DFT results

## As4Cd8Cs4KRb3Sb4 (P1)
MACE-MPA-0 (machine-learned potential) results
mixing enthalpy with respect to P1 CsRbCd2SbAs and P1 CsKCd2SbAs: 0.107 meV atom⁻¹